DFT (r2SCAN) predicts that C segregated to the coincidence interface between Mo(110) and Ti(0001) (most stable site, one solute atom per 1.05 nm², matched at 15:14 surface cells, rotated by 0.4°, Ti strained by 1.4% and -0.6%) (remark: an idealized interface, with no sites tried inside the Ti; the partner has distorted) has a nearest Ti neighbour distance from the C solute of 2.05 Å, a nearest Mo neighbour distance from the C solute of 2.10 Å and a Voronoi cell volume of the C solute of 9.6 Å^3.